DFT results

CaLaCu2Ge4 [Amm2]
functional: r²SCAN
density of states within about 0.4 eV of the Fermi energy: 0.311 states/eV per atom

BaSrHgSn [P4/mmm], 2 + 2 superlattice
functional: HSE06
remark: doubtful: it includes the strain energy of another functional's geometry
enthalpy of formation: -0.6 eV/atom

Hf2Ta2InGa [P2/c], 2 + 2 superlattice
functional: BEEF-vdW
density of states within about 0.4 eV of the Fermi energy: 0.696 states/eV per atom

Ti2Nb2MoCo3 [P4mm], 2 + 2 superlattice
functional: PBEsol
density: 8.239 g/cc
mean nearest-neighbour distance: 2.610 Å
cell parameter a: 3.059 Å
cell parameter along the c axis: 11.94 Å
mean bond length at the Ti site for 14-fold coordination: 2.782 Å
mean bond length at the Nb site for 14-fold coordination: 2.823 Å